tetragonal In₃CuAu₁₂ (P4/mmm), neutral indium antisite on the gold site (InAu) (site 1 of 5), supercell of 32 atoms | BEEF-vdW (remark: doubtful) | density of states N(E) averaged over approximately EF ± 0.4 eV 0.342 states/eV per atom
monoclinic Zr₅C₄O (C2/m), carbon-site nitrogen (NC) (site 1 of 2), 1 out of 12 | HSE | density of states N(E) averaged over approximately EF ± 0.4 eV 0.241 states/eV per atom
orthorhombic HfMgSb (Fmmm) | optB88-vdW | density of states N(E) averaged over approximately EF ± 0.4 eV 0.445 states/eV per atom
hexagonal Co₃Si (P6₃/mmc), silicon-site arsenic (AsSi), 1 out of 6 | WC | density of states N(E) averaged over approximately EF ± 0.4 eV 1.328 states/eV per atom